First-principles data

Q: What does optB88-vdW//rev-vdW-DF2 give for MoI4* dissociation to MoI3* + I* on Al/Mo(110) with 14.3 Al atoms/nm² (1.12 nm² cell) (remark: the same calculation in rev-vdW-DF2 missed its lab check on clean surfaces' barriers)?
A: The activation barrier from the adsorbed reactant is 0.25 eV and the energy of the transition state relative to the gas-phase reactant is -4.10 eV.

Task: estimate the r²SCAN+rVV10//rev-vdW-DF2 result for the reaction Ir(Me-amd)(CO)2* → Ir(Me-amd)(CO)* + CO* on Ir(111) precovered with 5.6 NH per nm² (1.61 nm² cell, Me-amd: N,N'-dimethylacetamidinate) (remark: the same calculation in rev-vdW-DF2 missed its lab check on clean surfaces' barriers; the layer has a lower arrangement that the search missed; the saddle has no imaginary mode on a rigid slab; the layer rearranges into a higher form than its reference, and a lower one may exist; the search may have missed a lower arrangement of the layer).
Answer: activation barrier from the adsorbed reactant 0.44 eV, energy of the transition state relative to the gas-phase reactant -2.69 eV and energy of the transition state less that on the clean surface, both relative to the gas 1.31 eV

Task: estimate the rev-vdW-DF2 result for the reaction Ru(C6H6)(chd)* → Ru(C6H6)* + chd* on Ru(10-15) precovered with 5.9 CO per nm² (1.69 nm² cell, chd: 1,3-cyclohexadiene) (remark: this method missed its lab check on clean surfaces' barriers; an adsorbate's ring lies on the surface, and has nearly left its metal; the barrier may be too high, as the path starts above the reactants' lowest state; DFT didn't follow the whole path).
Answer: activation barrier from the adsorbed reactant 1.63 eV

Q: What does rev-vdW-DF2 give for the decomposition of Si2H6* into SiH3SiH2* and H* over Ni/Si-terminated NiSi(010) (lattice constants ordered b < a < c) (remark: this method missed its lab check; an adsorbate has partly split; further bonds break past the saddle)?
A: The activation barrier from the adsorbed reactant is 0.25 eV.